trigonal Rb<sub>2</sub>NaIrCl<sub>6</sub> in P-3m1, #164, (11-20) facet, 10.5 Å film
functional: r²SCAN
surface energy per unit area: 0.19 J/m²

Ru2CoAl3 in P4/nmm, (100) surface, 8.3 Å film
functional: HISS
remark: doubtful: it includes the strain energy of another functional's geometry
surface energy per unit area: 2.69 J/m²

tetragonal W<sub>2</sub>IrRh in I4/mmm, #139, (100) facet, 3.9 Å film
functional: BLYP
remark: doubtful: it includes the strain energy of another functional's geometry
surface energy per unit area: 2.45 J/m²

tetragonal RaAgPoF in P4/nmm, #129, (100) facet, 9.4 Å film
functional: HSE
surface energy per unit area: 0.30 J/m²

BaTiV2O8 in P-3m1, (10-10) surface, 9.5 Å film
functional: r2SCAN+D3(BJ)
surface energy per unit area: 1.27 J/m²

Hf3TiBi2P2 in P3m1, (11-20) surface, 3.8 Å film
functional: PET-OMAD-S (machine-learned potential)
surface energy per unit area: 1.16 J/m²

Li2NbF6 in P-31m, (10-11) surface, 12.5 Å film
functional: SOGGA
remark: doubtful: it includes the strain energy of another functional's geometry
surface energy per unit area: 0.31 J/m²

monoclinic americium(II) iodide in P2<sub>1</sub>/c, #14, (001) facet, 7.6 Å film
functional: HISS
remark: doubtful: it includes the strain energy of another functional's geometry
surface energy per unit area: 0.32 J/m²

HfZrN2O in I4mm, (100) surface, 8.0 Å film
functional: r²SCAN
surface energy per unit area: 1.19 J/m²

tetragonal SrMg<sub>2</sub>InSn in I4mm, #107, (100) facet, 4.7 Å film
functional: PET-MAD-S 1.6 (machine-learned potential)
surface energy per unit area: 0.78 J/m²

hexagonal Ni<sub>3</sub>InBi in P-6m2, #187, (11-20) facet, 6.4 Å film
functional: GGA-PBEsol
surface energy per unit area: 1.02 J/m²

tetragonal ScRu<sub>4</sub>Sn<sub>6</sub> in I-42m, #121, (001) facet, 9.8 Å film
functional: GGA-PBEsol
surface energy per unit area: 1.64 J/m²

orthorhombic Hf<sub>2</sub>TiMoN<sub>2</sub> in Amm2, #38, (010) facet, 11.2 Å film
functional: HISS
remark: doubtful: it includes the strain energy of another functional's geometry
surface energy per unit area: 2.70 J/m²

rhombohedral Sc<sub>4</sub>Pt<sub>2</sub>AuAg in R-3m, #166, (11-20) facet, 7.0 Å film
functional: GGA-PBEsol
surface energy per unit area: 1.27 J/m²

orthorhombic Ti<sub>3</sub>Ir<sub>2</sub>NiIn<sub>2</sub>Al in Amm2, #38, (010) facet, 19.0 Å film
functional: HSE
remark: doubtful: it includes the strain energy of another functional's geometry
surface energy per unit area: 2.03 J/m²

orthorhombic Cu<sub>6</sub>Zn<sub>5</sub>Al in Cmmm, #65, (010) facet, 12.6 Å film
functional: SOGGA
remark: doubtful: it includes the strain energy of another functional's geometry
surface energy per unit area: 1.53 J/m²

SrPdNiZn in R3m, (11-20) surface, 8.5 Å film
functional: MACE-MPA-0 (machine-learned potential)
surface energy per unit area: 0.92 J/m²

trigonal Cd<sub>2</sub>ZnS<sub>2</sub>Te in P3m1, #156, (11-20) facet, 10.4 Å film
functional: LDA
remark: doubtful: it includes the strain energy of another functional's geometry
surface energy per unit area: 0.36 J/m²

tetragonal MgMnGe in P4/nmm, #129, (100) facet, 9.6 Å film
functional: GGA-PBEsol
surface energy per unit area: 1.53 J/m²

cubic MoCr in Pm-3m, #221, (110) facet, 10.5 Å film
functional: LDA
remark: doubtful: it includes the strain energy of another functional's geometry
surface energy per unit area: 3.42 J/m²

orthorhombic Ag<sub>7</sub>Zn<sub>2</sub>Ga<sub>2</sub> in Imm2, #44, (010) facet, 11.7 Å film
functional: vdW-DF2
remark: doubtful: it includes the strain energy of another functional's geometry
surface energy per unit area: 0.30 J/m²

Ruddlesden–Popper NaPrTiO<sub>4</sub>, (100) facet, 7.4 Å film
functional: PET-OMat-S (machine-learned potential)
surface energy per unit area: 0.80 J/m²

tetragonal Cs<sub>5</sub>HF<sub>4</sub> in I4/m, #87, (110) facet, 6.7 Å film
functional: GGA-PBEsol
surface energy per unit area: 0.20 J/m²

rhombohedral AuCu<sub>2</sub>Sn<sub>4</sub> in R-3m, #166, (10-11) facet, 11.2 Å film
functional: HSEsol
remark: doubtful: it includes the strain energy of another functional's geometry
surface energy per unit area: 0.71 J/m²